DFT results

Q: What does HSE06 hybrid DFT give for Li$_{7}$TaO$_{6}$ (space group R3, no. 146) (+2.4% biaxial strain in the (0001) plane)?
A: The calculated VBM–CBM gap is 5.6 eV.

Task: estimate the AM05 result for Ag$_{4}$SiGeSe$_{6}$ (space group Cm, no. 8).
Answer: calculated VBM–CBM gap 0.0 eV